Calculated properties

Ga vacancy near the HfO₂/GaN(0001) interface, 3.5 Å into the GaN from interface 1, the Ga face, (0001), of GaN against HfO2, at a site bonded to 4 N; DFT-r2SCAN (remark: one site in one model; one charge is only metastable; the defect moves or rebonds away from this site; includes a wider rearrangement of the stack; not converged with the cell's size; an unsure charge correction; the same calculation in HSE06 missed its lab check); transition level above valence band of GaN (+4/+3) -0.23 eV
Ge(001)–GeO₂ interface, O atom (bonded to 2 Ge at 1.75 to 1.78 Å with an angle of 135°; 3.6 Å from the defect's centre; 0.8 Å into the amorphous GeO2 from the interface) at a Ge dangling bond (backed by three Ge) (charge -1; 1.3 Å into the Ge from the interface) in a stack; PBEsol ΔSCF on HSE06 geometries (remark: atoms' shifts narrowly missed their lab check; one small model of the interface); core-level O 1s binding-energy shift (relative to the mean line inside the amorphous GeO2 without the defect) -1.47 eV; initial-state part of the O 1s shift (relative to the mean line inside the amorphous GeO2 without the defect) -0.64 eV; final-state (screening) part of the O 1s shift (relative to the mean line inside the amorphous GeO2 without the defect) -0.83 eV
amorphous ternary oxide containing indium and zinc in a mole ratio of 5 to 1, In atom (bonded to 6 O at 2.07 to 2.36 Å), defect-free, quenched sample 4; HSE06 on r²SCAN geometries (remark: such values missed their lab check, which had only other elements; a learned potential made the glass); quadrupole coupling C_Q of ¹¹⁵In -249 MHz
layered perovskite Sr₄Ti₃O₁₀ (Ruddlesden-Popper type) with Ca occupying 1 of the Sr sites in every 2 formula units, stress-free, space group P1, the ideal Ruddlesden-Popper cell's axes a ≤ b, single domain at 0 K and fixed strain; DFT-PBEsol (remark: the same calculation in r2SCAN+rVV10 missed its lab check; the cell is polar, so this may be a frozen ferroelectric's response); lowest principal static permittivity 42.3; middle principal static permittivity 219; highest principal static permittivity 379
monoclinic ZrO₂ (P2₁/c, No. 14), sulfur incorporated on the oxygen sublattice, charge -1, spin 1/2, on the O site with 3 Zr at a mean 2.09 Å, about C1 symmetry, nucleus: O with 4 Zr at 2.15 to 2.28 Å, 3.82 Å from the atom with the most spin; DFT-HSE06; isotropic ¹⁷O hyperfine coupling a -0.48 MHz; axial ¹⁷O hyperfine coupling b (A∥ = a + 2b) -2.19 MHz; quadrupole coupling eQVzz/h of ¹⁷O -0.52 MHz; field-gradient asymmetry η 0.79; net spin on the atom (in its Voronoi cell) 0.021 electrons; net p spin on the atom (in its PAW sphere) 0.007 electrons
Ir diffusion in bulk hcp Ru; RPBE (remark: the same calculation in r2SCAN missed its lab check); migration barrier of the pair of substitutional Ir and a vacancy on Ru sites 2.40 eV
hydroxylated m-HfO₂(001) with 7.6 bridging OH/nm², band of the antisymmetric Hf-O stretch of O bonded to two Hf and Mo (mixed with the Hf-O stretch of O bonded to two Hf and Mo; antisymmetric Mo-O stretch of O bonded to two Hf and Mo; the lower in wavenumber of 2 such; one mode per cell) at the reacting site after the step O-H* + O-MoO2Cl* → (O)2MoO2* + HCl (earlier: MoO2Cl2 binds at O-H and loses Cl as HCl), 1.1 nm² cell; rev-vdW-DF2 (remark: not checked against measurements; the product may have lower forms; less sure, as it couples to atoms that were held); infrared intensity (per cell, field normal to the surface) 5.2 km/mol
4H-SiC, fluorine interstitial complexed with vanadium incorporated on the silicon sublattice, in its lowest form at each charge; DFT-HSE06 (remark: not checked against measurements); transition level above valence band (-1/-2) 2.37 eV; pressure coefficient of the transition level's height above the valence band (-1/-2) 15 meV/GPa; pressure coefficient of the transition level's depth below the conduction band (-1/-2) -13 meV/GPa
α-Al₂O₃ (R3̄c, No. 167), vacancy–carbon complex (Va_Al–C_Al), charge +3, spin 5/2, about C1 symmetry, nucleus: O with 3 Al at 1.86 to 1.94 Å, 8.9 Å from the atom with the most spin, mean of 2 alike; DFT-HSE06; principal ¹⁷O hyperfine value (smallest in size) 14.4 MHz; principal ¹⁷O hyperfine value (middle in size) 14.6 MHz; principal ¹⁷O hyperfine value (largest in size) -57.6 MHz; core-polarization part of the isotropic ¹⁷O hyperfine coupling 20.2 MHz
α-quartz SiO₂(101̄0) with 7.6 vicinal silanols per 100 Å², etch step (*O)Si(OH)3 + H2O(g) → *OH + Si(OH)4(g) (H2O breaking the last Si-O back bond, with a neighbouring group of the surface as the proton's relay; once the site has reacted with 2 H2O), 1.31 nm² cell; r²SCAN+rVV10 (remark: charges from the smooth valence density); Bader charge of the reacting Si atom at the transition state 3.23 e
hydrogen-terminated silicon (111) with one hydrogen atom on each outermost silicon atom, O atom (in C3H7O; bonded to C, and to Si of the surface) of reacted acetone (turned into C3H7O (with H from the slab, on Si)), coverage 0.87 per nm²; HSE06 ΔSCF on r²SCAN+rVV10 geometries (remark: not checked against measurements; other products may be lower); core-level O 1s binding-energy shift (relative to O bonded to C in gaseous acetone) -1.76 eV
chemisorbed atomic N layer on the Mo(111) surface, 5.8 N atoms/nm²; BEEF-vdW on rescaled rev-vdW-DF2 geometries (remark: the same calculation in rev-vdW-DF2 missed its lab check on pure metals); mean adsorption energy per N atom (N taken from gaseous NH3 minus 3/2 H2, negative if exothermic) -0.61 eV
gaseous Se(OH)2, name: dihydroxoselenium; binary-encounter-Bethe (BEB) theory on G0W0 levels//ωB97X-D3(BJ) (remark: not checked against measurements); total electron-impact ionization cross section at 10 eV 0.149 Å²; total electron-impact ionization cross section at 12 eV 0.520 Å²; total electron-impact ionization cross section at 15 eV 1.36 Å²; total electron-impact ionization cross section at 20 eV 3.02 Å²; total electron-impact ionization cross section at 30 eV 5.42 Å²; total electron-impact ionization cross section at 50 eV 7.51 Å²
reaction Mo((CH3)3CN)2* → Mo((CH3)3CN)* + (CH3)3CN* on Mo/N-terminated β-Mo2N(001); harmonic transition-state theory on optB88-vdW//rev-vdW-DF2 (remark: the same calculation in rev-vdW-DF2 missed its lab check on barriers; the program warned about an electronic state); log10 of the forward rate constant in s⁻¹ (200 °C) -4.9; log10 of the forward rate constant in s⁻¹ (300 °C) -1.7; log10 of the forward rate constant in s⁻¹ (400 °C) 0.5; log10 of the backward rate constant in s⁻¹ (300 °C, per site at unit coverages) 8.4
cleavage of EtCp from Al(N(CH₃)₂)2(EtCp)*, giving adsorbed Al(N(CH₃)₂)2* and EtCp*, on Al/Ru-terminated RuAl(110); optB88-vdW//rev-vdW-DF2 (remark: the same calculation in rev-vdW-DF2 missed its lab check); energy of the transition state relative to the gas-phase reactant -3.22 eV
a 4-layer stack of MoS2 in AbA CaC AcA CbC stacking, sites lettered from the bottom, anions in capitals; optB86b-vdW (remark: not checked against measurements; this method probably binds layers somewhat too strongly); interlayer binding energy (per interface) 25.25 meV/Å²
cristobalite-like GeSe₂ (I4̄2d, No. 122), nickel incorporated on the germanium sublattice; DD-RSH-CAM (remark: a further charge may be stable; this method missed its lab check); highest stable charge 1 e; lowest stable charge -2 e
amorphous ternary oxide containing gallium and zinc in a mole ratio of 1 to 5, O atom (neighbours Ga at 1.83 Å (which has 4 O), Zn at 2.00 Å (4 O), Zn at 2.01 Å (4 O), Zn at 2.30 Å (5 O)), defect-free, quenched sample 1, 1 eV broadening, energy scale calibrated to ZnO's measured peak; LAK with a full core hole on r²SCAN geometries (remark: such values missed their lab check; a learned potential made the glass); onset of the O K-edge absorption (where the cross-section reaches 0.25 Mb) 532.19 eV; centroid of the O K-edge absorption (over 528 to 548 eV) 538.35 eV; peak energy of the O K-edge absorption (1st of 2 peaks) 535.1 eV; peak energy of the O K-edge absorption (2nd of 2 peaks) 539.4 eV
Nb in place of one Ta atom 1.2 Å below the Si-terminated TaSi2(10-12) surface; rev-vdW-DF2; height of Nb above the clean surface's top atoms -1.20 Å; displacement of Nb from the lattice site 0.02 Å; distance from Nb to the nearest Si 2.57 Å; distance from Nb to the nearest Ta 3.20 Å; Bader charge of Nb 0.80 e; largest displacement of a host atom 0.02 Å
V_In close to the interface of Al₂O₃ and In-terminated InP(001), 6.5 Å into the InP from interface 1, the upper cation-terminated (001) face of InP against Al2O3, at a site bonded to 4 P, Fermi level at the VBM of InP, against tetragonal In; DFT-HSE06 (remark: one site in one model; a hybrid's energy for a metal is a doubtful reference; not checked against measurements); formation energy (charge -2) 5.96 eV; formation energy (charge -3) 6.98 eV
clean rutile SnO₂(110), ordered monolayer of the carboxylic acid C9H18O2 (R-COOH → RCOO* + H*, R = octyl, H* on a surface anion), 2.33 molecules per nm², 1 per cell; rev-vdW-DF2 (remark: this kind of calculation missed its lab check; sensitive to the slab's thickness; such changes were mostly too negative); change in work function on coating (the step in the vacuum level, with no band bending) -1.94 eV
single Co adatom on Cu(111) with Mo in a quarter of its top layer; transition-state theory on r²SCAN+rVV10 with PBEsol's prefactor (remark: not checked against measurements; functionals disagree on its spin; the added element's arrangement is assumed; the prefactor is assumed, and may be tenfold off); rate per path of exchange with a surface atom (25 °C) 2400 s⁻¹; rate per path of exchange with a surface atom (100 °C) 160000 s⁻¹; rate per path of exchange with a surface atom (250 °C) 1.9e+07 s⁻¹; rate per path of exchange with a surface atom (400 °C) 2.6e+08 s⁻¹
H-passivated Ge(111), one H per top Ge, with 14.4 nm⁻² O added by adsorption, 1.25 nm² cell; RPBE//r²SCAN+rVV10 (remark: a rebuilt layer, which a real surface needn't reach; r2SCAN+rVV10 missed its lab check on level shifts); shift of the vacuum level from the unmodified surface (against the potential deep in the slab) 0.84 eV
hydroxylated hexagonal La₂O₃(0001) surface with 10.0 OH/nm², reaction O-H* + O-Ti(NMe2)3* → (O)2Ti(NMe2)2* + HNMe2 (later ligand exchange; following O-H* + Ti(NMe2)4 → O-Ti(NMe2)3* + HNMe2; the grafted Ti is bonded to one O and one OH of the surface), 1.20 nm² cell; RPBE//r²SCAN+rVV10 (remark: not checked against measurements; includes a rearrangement after desorption; other bonds change too); desorption energy of the gaseous product -1.07 eV